Calculated properties

When farringtonite Mg3P2O8 [P21/c] is calculated with r2SCAN, the √⟨u_a²⟩ of O at 298 K is 0.088 Å, the square root of the b-axis mean-square displacement of O at 298 K is 0.083 Å and the square root of the c-axis mean-square displacement (MSD) of O at 298 K is 0.090 Å.